{"formula": "HfCu2Te3", "sg": "P2_1/m", "xc": "r2SCAN+rVV10", "E_f [eV atom⁻¹]": -0.53}